DFT results

According to harmonic transition-state theory on optB88-vdW//rev-vdW-DF2, the reaction cyclo[CCCH2CH2CCCH2CH]* → cyclo[CCCH2CH2CCCHCH]* + H* on Ru(0001) (remark: the same calculation in rev-vdW-DF2 missed its lab check on barriers) has a log10 of the forward rate constant in s⁻¹ at 200 °C of 5.9, a log10 of the forward rate constant in s⁻¹ at 300 °C of 7.2, a log10 of the forward rate constant in s⁻¹ at 400 °C of 8.2 and a base-10 logarithm of the per-site reverse rate constant in s⁻¹ at 300 °C and unit coverages of 3.9.

According to harmonic transition-state theory on RPBE//rev-vdW-DF2, the reaction HCl* → Cl* + H* on Mo(110) precovered with 5.3 Cl per nm² (1.12 nm² cell) (remark: an adsorbed state may be short-lived; the saddle is mainly another motion than the bond's breaking; the reactant is unbound in this method, so this means little) has a log10 of the forward rate constant in s⁻¹ at 200 °C of 11.5, a log10 of the forward rate constant in s⁻¹ at 300 °C of 11.9 and a log10 of the forward rate constant in s⁻¹ at 400 °C of 12.2.